chromium carbide Cr3C2 [Pnma]
functional: GGA-PBEsol
net magnetization: 0.00 μB per atom

calcium tantalum oxide Ca3Ta2O8 [I41/a], Ga_{i}
functional: the study of a defect (r2SCAN, against HSE06's band edges)
mid-gap defect formation energy in the most favourable chemical-potential limit: 1.35 eV
interstitial formation energy at mid-gap (elemental reference): 1.35 eV